TiO₂ in the rutile structure (C2 phase, epitaxially strained in the (100) plane to match MoO₂) was studied in DD-PBE0 on r2SCAN+rVV10 geometries (remark: not checked against measurements), where its calculated bandgap equals 3.34 eV.